DFT results

When the elementary step cyclo[CCCH2CH2CHCHCH2CH2]* → cyclo[CCCH2CH2CHCHCH2CH]* + H* on the Ru(0001) surface is calculated with rev-vdW-DF2, the d(C–H) at the transition state for the bond being cleaved is 1.57 Å, the imaginary frequency of the transition state (magnitude, rigid slab) is 934 1/cm, the q_ads(TS), net Bader charge is -0.95 e and the zero-point energy contribution to the forward activation barrier is -0.17 eV.